Computed values

C on O's site next to N on O's site in monoclinic ZrO2 (P21/c) (charge 0, spin 1/2, on the O site with 4 Zr at a mean 2.21 Å and the O site with 3 Zr at a mean 2.09 Å, about C1 symmetry, nucleus: Zr with 5 O at 2.05 to 2.20 Å, 1 N at 2.11 Å and 1 C at 2.17 Å, 2.11 Å from the atom with the most spin) was studied in HSE06 (remark: this charge is never the stable one; the isotropic part is numerically unsure by about 3 MHz; the isotropic part lacks core polarization), where its A(⁹¹Zr) principal value (smallest in magnitude) equals 7.63 MHz, its ⁹¹Zr hyperfine interaction tensor eigenvalue of second-largest magnitude equals 8.99 MHz and its ⁹¹Zr principal hyperfine coupling constant of largest magnitude equals 10.5 MHz.